Simulation summary

Zr$_{6}$O$_{3}$N (R32), R32-type order, 0% pairs of dissimilar atoms by DFT-r2SCAN → DOS near E$_{F}$ (about ±0.4 eV) 0.372 states/eV per atom, energy relative to the R3 ordering -1.080 meV atom⁻¹
Nb3Ir2PdZnIn2 (Amm2) by DFT (LDA) (remark: doubtful: it includes the strain energy of another functional's geometry) → formation energy from the elements -0.34 eV/atom
PtAlIn (P4/nmm), +0.75% uniaxial strain parallel to [100] by DFT-HSE06 → DOS near E$_{F}$ (about ±0.2 eV) 0.339 states/eV per atom, ΔE vs. the undeformed cell 0.185 meV atom⁻¹, uniaxial stress (+ tensile, − compressive) 0.427 GPa
Al3P2As (C2/c) by GFN1-xTB (tight binding) → energy relative to the Immm ordering 0.756 meV atom⁻¹
Sc2In2P3F3 (C2) by evGW0@r²SCAN → theoretical smallest valence-to-conduction band gap at the same k-point 1.599 eV, median photon energy hν for optical transitions 4.591 eV
YMn2Co2 (I4/mmm), ε_biax = -1% in the (110) plane by DFT-r2SCAN (remark: doubtful) → unit cell dimension a 3.908 Å, c 10.05 Å, mass density 6.850 g/cm^3, mean nearest-neighbour (NN) spacing 2.418 Å, shortest bond length from Y to its first coordination sphere 2.942 Å, largest Y–ligand distance in the first coordination shell 3.184 Å
Co$_{2}$TaSi$_{2}$ (I4/mmm), biaxial ε$_{∥}$ = -2.4%, (100) plane by DFT-r2SCAN → V/N 12.1 Å^3/atom
L12 TiCo$_{3}$, biaxial ε$_{∥}$ = -3%, (110) plane by MVS (remark: doubtful) → DOS near E$_{F}$ (about ±0.2 eV) 0.898 states/eV per atom, mean Fermi speed 2.713 10⁵ m/s, DOS spin polarization near E$_{F}$ -90.55 %, largest local spin magnetic moment μ$_{spin}$ 1.243 μ_B
BaCu$_{2}$P$_{2}$ (P4/nmm) by DFT-r2SCAN → formation energy from the elements -0.58 eV/atom
SrMgPt$_{4}$Sn$_{2}$ (R-3m), +1% uniaxial strain parallel to [0001] by DFT-PBEsol → V/N 19.9 Å^3/atom
CaO (Pm-3m), at 4 GPa by HSE06+BSE → binding energy E$_{b}$ of the lowest-energy direct exciton 0.372 eV, first bright exciton energy E$_{X}$ 4.435 eV, BSE refractive index at 589 nm 2.159; vs observed: CaO (lime, Fm-3m) at ambient pressure: refractive index = 1.838 (at 589 nm)
Zr$_{2}$Ru$_{6}$C (Fm-3m), using the Ti$_{2}$Ru$_{6}$C cell parameters by DFT-r2SCAN → reflectance at 589 nm 47.01 %, index of refraction at 589 nm 3.687, extinction coefficient at 589 nm 2.422, index of refraction at 193 nm 1.563, extinction coefficient at 193 nm 2.839
Gd$_{2}$Cr$_{15}$Fe$_{2}$ (R-3m) by PBE+U → largest local spin magnetic moment μ$_{spin}$ 6.930 μ_B
NbRu$_{4}$Al$_{3}$ (Cmmm), biaxial ε$_{∥}$ = +1.6%, (100) plane by HISS → theoretical energy gap 0.00 eV
Ge$_{7}$S$_{2}$SeTe$_{4}$ (R3m), biaxial ε$_{∥}$ = +1.6%, (0001) plane by DFT-r2SCAN → hole eff. mass (directional harmonic avg.) 0.375 m₀, ΔE vs. the undeformed cell 3.597 meV atom⁻¹, half-trace of the in-plane stress tensor (compression negative) 1.460 GPa
FePd$_{6}$Au (P4/mmm) by MACE-MPA-0 (machine-learned potential) → VRH shear modulus G 56.39 GPa, VRH Young's modulus 151.0 GPa, elastic constant C$_{11}$ 198.0 GPa, elastic constant C$_{12}$ 140.8 GPa, elastic constant C$_{13}$ 133.4 GPa, elastic constant C$_{33}$ 197.5 GPa
PdNiGe$_{2}$ (P4mm) by revTPSS (remark: doubtful: it includes the strain energy of another functional's geometry) → formation energy from the elements -0.36 eV/atom
L12 Ni3Sn (Pm-3m), +1% biaxial strain in the (001) plane, other dimensions held by DFT-PBEsol → mean Fermi speed 1.465 10⁵ m/s, ΔE vs. the undeformed cell 2.978 meV atom⁻¹, half-trace of the in-plane stress tensor (compression negative) 3.969 GPa
V$_{3}$NiO$_{8}$ (Cm) by DFT-HSE06 → largest local spin magnetic moment μ$_{spin}$ 1.715 μ_B
N (P6$_{3}$/mmc) by r²SCAN+D3(BJ) → electron band mass 1.62 m₀
CoNi2Ag3In6 (Pm) by SevenNet-0 (machine-learned potential) → V/N 18.4 Å^3/atom
LaH$_{2}$Br (R-3m), [11-20]–[0001] shear strain: +2.25% by r²SCAN+D3(BJ) → electron band mass 2.32 m₀
YAuSnS3 (Cmcm) by DFT-r2SCAN (remark: doubtful) → electron band mass 0.45 m₀
NdCuO$_{3}$ (Pm-3m) by DFT-PBEsol → mass density 7.913 g/cm^3, mean nearest-neighbour (NN) spacing 2.042 Å, unit cell dimension a 3.772 Å, average distance from the Nd site to its 12 nearest neighbors 2.667 Å
FeGaO$_{4}$ (I4$_{1}$md), biaxial ε$_{∥}$ = -0.8%, (001) plane by DFT-PBEsol → V/N 9.3 Å^3/atom
Rh$_{3}$NiGa$_{2}$ (P-3m1), uniaxially strained by -3% along [1-100], zero transverse strain by DFT-PBEsol → magnetic moment per atom 0.11 μB/atom
FeIr$_{8}$ (I4/mmm) by MVS → magnetic moment per atom 0.17 μB/atom
Ru$_{3}$PtPdNi$_{7}$ (Pmmm), using the Fe$_{3}$PtPdNi$_{7}$ cell parameters by DFT-PBEsol → theoretical energy gap 0.00 eV
In$_{7}$GaSe$_{4}$S$_{4}$ (P3m1), +1.5% uniaxial strain parallel to [0001] by HSE06+D3 → unit cell dimension a 3.907 Å, c 34.24 Å, mass density 4.832 g/cm^3, mean nearest-neighbour (NN) spacing 2.558 Å, shortest bond length from In to its first coordination sphere 2.524 Å, largest In–ligand distance in the first coordination shell 2.798 Å
NiAgCu$_{2}$ (P2/m), biaxial ε$_{∥}$ = +2%, (100) plane by SCAN → theoretical energy gap 0.00 eV
V3Co4Si (Pmmm) by MACE-MPA-0 (machine-learned potential) (remark: doubtful: it relaxed to a cell whose proportions differ from the given one's by over 8%) → wavenumber of the lowest-lying optical phonon at the Brillouin zone centre (negative if imaginary) -116.0 cm⁻¹
Sr$_{2}$CuSb (Fm-3m) by DFT-r2SCAN → elastic constant C$_{44}$ 19.07 GPa, polycrystalline Poisson's ratio ν (Hill average) 0.243, speed of sound (longitudinal, polycrystalline) 3.696 km s⁻¹, aggregate shear-wave velocity V$_{S}$ 2.153 km s⁻¹, Debye temperature Θ$_{D}$ from the average sound velocity 228.4 K